r2SCAN+rVV10 gives a normal Si-Si bond near the interface between SiO2 and Si0.75Ge0.25(001) strained to the Si lattice constant (1.6 Å into the Si0.75Ge0.25 from interface 1, total charge 0, reaction: Si-Si + H2 → Si-H + H-Si) (remark: one path at one site in one model; the reactants have a lower arrangement; not checked against measurements) a forward reaction barrier of 1.53 eV and a reaction energy (negative = exothermic) of -0.03 eV.
LC-ωPBE predicts that a near-interface C dangling bond backed by three Si, SiO2 on 4H-SiC(11-20) (0.8 Å into the 4H-SiC from interface 1, total charge 0, reaction: C• + H2 → C-H + H) (remark: one path at one site in one model; the same calculation in HSE06 missed its lab check) has a forward reaction barrier of 0.42 eV, a reverse energy barrier of 0.63 eV and a reaction energy (negative = exothermic) of -0.21 eV.
r²SCAN gives a Si dangling bond (backed by three Si, a centre of the Pb family) near the interface of interface model 2 of SiO2 on Si(001) (1.2 Å into the Si from interface 2, total charge 0, reaction: Si-H + HF → Si-F + H2) (remark: one path at one site in one model; not checked against measurements) a forward reaction barrier of 1.57 eV.
HISS gives oxygen vacancy (V_O) close to the interface between amorphous SiO2 and amorphous InGaZnO4 (model 2) (1.8 Å into the amorphous SiO2 from interface 2, total charge +1, reaction: H in the O vacancy → the vacancy + H on a nearby anion) (remark: one path at one site in one model; not checked against measurements) a forward reaction barrier of 2.55 eV, a reverse energy barrier of 0.33 eV and a reaction energy (negative = exothermic) of 2.21 eV.